Simulation summary

AlCa₃N₃ (P2₁/c, No. 14) by r2SCAN, harmonic → lowest Γ-point optical phonon frequency (r2SCAN, negative if imaginary) 85 cm^-1, maximum Γ-point phonon frequency ω_max (r²SCAN, no non-analytic term correction) 705 cm^-1, lowest r2SCAN phonon frequency at zone-boundary points q = G/2 (negative if imaginary) 63 cm^-1, frequency of the leading phonon instability in r²SCAN (negative, 0 if no mode is unstable) 0 cm^-1, maximum phonon energy ħω_max (r²SCAN) 742 cm^-1, r2SCAN phonon frequency averaged over all modes 339 cm^-1
La3Cu2Sn2 (Immm) by r2SCAN+rVV10 → formation enthalpy -0.6 eV/atom